Computed values

ZnSbO2Br (#99), (1 0 0) slab by r²SCAN+rVV10 => ionization energy (IE) calculated with a semilocal XC functional 6.88 eV, electron affinity (semilocal DFT) 4.51 eV
KSbO3 (R-3), (0001) surface, atoms: as cut by r²SCAN+rVV10 => ionization energy (IE) calculated with a semilocal XC functional 3.74 eV, electron affinity (semilocal DFT) 0.39 eV
GaInHgS4 (#82), (1 0 0) slab by r2SCAN meta-GGA => ionization energy (IE) calculated with a semilocal XC functional 7.09 eV, electron affinity (semilocal DFT) 5.31 eV
sodium hexafluoroplumbate (#71), (1 1 0) slab by r²SCAN+rVV10 => ionization energy (IE) calculated with a semilocal XC functional 9.47 eV, electron affinity (semilocal DFT) 6.54 eV
Hg2GeO4 (Fddd), (001) surface by r²SCAN+rVV10 => ionization energy (IE) calculated with a semilocal XC functional 7.28 eV, electron affinity (semilocal DFT) 5.90 eV
tungsten dichloride dioxide (#9), (1 0 0) slab by r²SCAN+rVV10 => ionization energy (IE) calculated with a semilocal XC functional 8.28 eV, electron affinity (semilocal DFT) 5.85 eV
Li2ZrI6 (R-3), (0001) surface by r²SCAN+rVV10 => ionization energy (IE) calculated with a semilocal XC functional 6.50 eV, electron affinity (semilocal DFT) 4.50 eV
Sc2SeS2 (C2/m), (131) surface by r²SCAN+rVV10 => ionization energy (IE) calculated with a semilocal XC functional 5.45 eV, electron affinity (semilocal DFT) 4.56 eV